- Cs adatom on suspended graphene with a double vacancy in which 4 of the edge carbons are substituted by N, where the adatom comes to rest: r2SCAN+rVV10 Bader charge of Cs 0.87 e, closest Cs–N distance 2.92 angstrom
- one Cs atom on free-standing monolayer h-BN with a four-atom hole (one B and its three neighbours), where it lands: r2SCAN+rVV10 Bader charge of Cs 0.83 e, Hirshfeld magnetic moment of Cs 0.10 μ_B, net spin magnetization 1 μ_B, closest Cs–B distance 3.28 angstrom